{"compound": "C28H12F4N4O2S2", "space_group": "P-1, #2", "system": "under an applied pressure of 1 GPa", "method": "r²SCAN+D3(BJ)", "longest center-to-vertex distance in the N coordination polyhedron [Å]": 1.157}
{"compound": "AlIr2Nb", "space_group": "Fm-3m, #225", "method": "DFT-PBEsol", "N(E) within ~0.2 eV of E_F [states/eV per atom]": 1.434, "mean Fermi velocity ⟨v_F⟩ [10⁵ m/s]": 2.305}
{"compound": "MoNbO5", "space_group": "Pmma, #51", "method": "PET-MAD-S 1.6 (machine-learned potential)", "wavenumber of the lowest-lying optical phonon at the Brillouin zone centre (negative if imaginary) [cm-1]": -191.9}
{"compound": "Ir4MgSc", "space_group": "F-43m, #216", "system": "+0.5% [111] uniaxial strain", "method": "DFT-PBEsol", "calculated band-gap energy [eV]": 0.00}